DFT results

Q: What does rSCAN give for InS3 (space group P1)?
A: The average electron effective mass is 0.42 m₀.

Task: estimate the rev-vdW-DF2 result for MgGa2Te3Se (space group P1) (remark: doubtful).
Answer: average electron effective mass 0.16 m₀

Q: What does r²SCAN give for CsKCdO2 (space group C2/m)?
A: The average electron effective mass is 0.33 m₀.

Task: estimate the LDA result for K2Li2TiSe4 (space group C222) (remark: doubtful).
Answer: average electron effective mass 1.31 m₀

Task: estimate the PBEsol+D3(BJ)-ATM result for RbKNa2Se2 (space group P4mm).
Answer: average electron effective mass 0.24 m₀

Q: What does r²SCAN give for Cd3HgZn2Te6 (space group P3m1)?
A: The average electron effective mass is 0.08 m₀.

Q: What does r²SCAN give for KRhSe2 (space group R3m)?
A: The average electron effective mass is 0.36 m₀.

Task: estimate the r2SCAN+rVV10 result for AsPO4 (space group Cmcm).
Answer: average electron effective mass 1.25 m₀

Task: estimate the PBEsol result for Rb4HClBr2 (space group P2/m) (remark: doubtful).
Answer: average electron effective mass 0.85 m₀

Task: estimate the r2SCAN+D3(BJ) result for Sn2SiGeSe8 (space group P-1).
Answer: average electron effective mass 0.44 m₀

Q: What does r²SCAN give for Mg5S4Se (space group I4/mmm) (remark: doubtful)?
A: The average electron effective mass is 0.35 m₀.

Task: estimate the vdW-DF-cx result for Ca4ZnO5 (space group I4).
Answer: average electron effective mass 0.41 m₀

Q: What does r²SCAN give for Pb2Sn2TeS2Se (space group Cm) (remark: doubtful)?
A: The average electron effective mass is 0.15 m₀.

Task: estimate the MS1 result for Sn3Si5 (space group P-43m) (remark: doubtful).
Answer: average electron effective mass 0.19 m₀

Task: estimate the MS-PBEl result for RaAgSF (space group P4/nmm).
Answer: average electron effective mass 0.31 m₀

Q: What does HSE06 give for MgCaZn3Te5 (space group Imm2)?
A: The average electron effective mass is 0.16 m₀.

Task: estimate the LDA result for KMgRhCl6 (space group P312) (remark: doubtful).
Answer: average electron effective mass 4.82 m₀

Task: estimate the OFR2 result for PN2F5 (space group P1) (remark: doubtful).
Answer: average electron effective mass 2.49 m₀

Q: What does LAK give for Sc2BaSnO6 (space group R3)?
A: The average electron effective mass is 0.55 m₀.

Task: estimate the PBEsol result for CdC2N2Se2 (space group C2/c).
Answer: average electron effective mass 1.23 m₀

Q: What does PBEsol give for CuGa3P2S2 (space group P-4m2)?
A: The average electron effective mass is 0.12 m₀.

Q: What does MS2 give for LiYS2 (space group P-3m1)?
A: The average electron effective mass is 0.61 m₀.

Task: estimate the PBEsol result for Ca4N2HI (space group R-3m).
Answer: average electron effective mass 0.70 m₀

Task: estimate the PBEsol result for Na3Sc2AlSb3H3 (space group R3).
Answer: average electron effective mass 0.56 m₀